Simulation summary

ferroelectric lithium metaniobate, Sn_Nb
functional: r2SCAN with HSE06 band edges
remark: further charges may be stable
E(+3/0) - E_VBM: 0.96 eV
E_CBM - E(+3/0): 4.07 eV

ordered Hf₀.₅Ti₀.₅O₂ [P1̄], Hᵢ
functional: r2SCAN with HSE06 band edges
remark: further charges may be stable
emission bandwidth at 300 K for hole capture by a center of charge 0: 0.56 eV

hexagonal Sb₂Te [P3̄m1], dilute Ti impurity
functional: r2SCAN+rVV10
remark: it replaces Sb; with a chemical potential of 0.0 eV for the replaced atom
ΔH_sol (elemental solute reference): -1.45 eV

C-type scandium sesquioxide, F_O
functional: r2SCAN with HSE06 band edges
number of unpaired electrons (q = +1): 0.00
number of unpaired electrons (q = 0): 1
number of unpaired electrons (q = -1): 0.00